First-principles data

| Crystal | Space group | Functional | Formation energy [eV atom⁻¹] |
|---|---|---|---|
| PtGaIrTeS$_{2}$ | P2$_{1}$, no. 4 | DFT-HSE06 | -0.5 |
| Hf$_{2}$W$_{6}$Be$_{6}$SiC$_{12}$ | C2/m, no. 12 | DFT-HSE06 | -0.2 |